Simulation summary

formula	symmetry	system	observed	theory	remark	result
Ti3Nb2Ge3	P63/mcm	-	-	DFT-PBEsol	-	near-Fermi-level density of states (DOS, window half-width ≈ 0.4 eV) 0.730 states/eV per atom
(110)-oriented B4CO4 surface	I-4	film thickness 8.1 Å	-	DFT-r2SCAN	-	conduction band minimum below the vacuum level 2.51 eV
LaYRuCu	-	film, in (110) orientation,, thickness of about 7 Å, with substitution of the outermost Cu by Ag	-	vdW-DF	-	near-Fermi-level density of states (DOS, window half-width ≈ 0.2 eV) 0.714 states/eV per atom
V4Rh	C2/m	-	-	DFT-r2SCAN	-	near-Fermi-level density of states (DOS, window half-width ≈ 0.2 eV) 0.784 states/eV per atom
RuSn2	I4/mcm	Au(Ru), on 1 of 8 sublattice sites	-	r2SCAN+rVV10	-	substitutional energy 0.01 eV
CdHg3S2Se2	Amm2	-	-	DFT-PBEsol	-	formation enthalpy -0.31 eV/atom
BaAgBi	P63/mmc	La(Ba), on 1 of 8 sublattice sites	-	MACE-MPA-0+D3(BJ) (machine-learned potential)	-	substitutional energy 0.18 eV
MoPt2	Cmcm	O(i)^{0}, 36-atom simulation cell	-	v2-sregTM	-	near-Fermi-level density of states (DOS, window half-width ≈ 0.4 eV) 0.596 states/eV per atom
HfTaSn2S8	C2/m	Bi(Sn), on 1 of 4 sublattice sites	-	HSE06+D3(BJ)	-	near-Fermi-level density of states (DOS, window half-width ≈ 0.4 eV) 0.231 states/eV per atom
Ga4AlN2As3	R3m	-	-	PET-OMAD-S (machine-learned potential)	-	minimum optical phonon frequency ω_min at the Γ point (imaginary modes negative) 43.27 1/cm
(110)-oriented Y3Cu2Al surface	P4/mmm	film thickness 4.9 Å	-	DFT (LDA)	-	workfunction 3.39 eV
YCu2Zn3	P6/mmm	Au substituting for Cu, 1 in 12	-	DFT-PBEsol	-	near-Fermi-level density of states (DOS, window half-width ≈ 0.4 eV) 0.453 states/eV per atom
Ti3Pd5	P4/mmm	Pb(Ti) (next to 10 Pd and 4 Ti), on 1 of 12 sublattice sites	-	DFT-HSE06	-	substitutional energy 1.53 eV
In8GaBi2	Immm	(010) surface, 8.0 Å film	-	DFT-HSE06	-	computed energy band gap 0.00 eV
KCu4S3	P4/mmm	Ba(K), on 1 of 4 sublattice sites	-	DFT-PBEsol	-	substitutional energy -1.98 eV
SrAu2Zn2	I4/mmm	-	-	r2SCAN+D3(BJ)	-	near-Fermi-level density of states (DOS, window half-width ≈ 0.2 eV) 0.392 states/eV per atom
Sc4FeCo3	I4/mmm	-	-	HISS	-	computed energy band gap 0.00 eV
(110)-oriented Fe2AlSi surface	P4/mmm	film thickness 3.9 Å	-	r2SCAN+SOC	-	magnetic moment 1.18 Bohr magnetons per atom
Mg6LaIn2	P4/mmm	V(In)^{0}, 36-atom simulation cell	-	DFT-r2SCAN	-	average outward relaxation of the first-neighbor shell around the defect -0.235 angstrom; max. displacement of host atoms 0.606 angstrom
(100)-oriented LaCo2P2 surface	P4/nmm	film thickness 4.0 Å	-	DFT-r2SCAN	doubtful	surface energy γ 1.21 J m-2
(101)-oriented Nb2Si surface	I4/mcm	film thickness 9.8 Å	-	DFT-PBEsol	-	workfunction 3.96 eV
MoFe2Pt3	P4/mmm	-	-	PBEsol+DMFT	-	maximum dynamically screened moment of a d shell in the paramagnetic state 2.660 Bohr magnetons; maximum equal-time d-shell moment 2.858 Bohr magnetons
chalcopyrite AgInTe2	-	Ta(Ag), with 25% tantalum	undoped AgInTe2 (chalcopyrite, I-42d): band gap = 0.95 eV (thermal gap at 0 K)	DFT-HSE06	-	computed widest gap in the density of states around E_F 0.387 eV; computed energy gap between occupied and unoccupied states 0.000 eV
WMoGe2Si2	Amm2	Mn substituting for W, 1 in 6	-	DFT-PBEsol	-	near-Fermi-level density of states (DOS, window half-width ≈ 0.4 eV) 0.223 states/eV per atom; spin polarisation near the Fermi level 5.21 %; total spin magnetic moment of the cell 0.332 Bohr magnetons; maximum local spin moment 0.288 Bohr magnetons